1. C2H4OBr2 (P2_12_12, #18): r²SCAN+D4 formation energy per atom -0.3 eV/atom
2. Sr2Au(PO4)2 (C2/m, #12): r2SCAN formation energy per atom -2.5 eV/atom
3. CsReO4 (I41/a): r2SCAN formation energy per atom -2.1 eV/atom; vs experiment: CsReO4 (Pnma): formation enthalpy = -1076 kJ/mol (298 K)
4. NaLiCl2 (sodium lithium chloride) (P-4m2, #115): r²SCAN0 formation energy per atom -2.0 eV/atom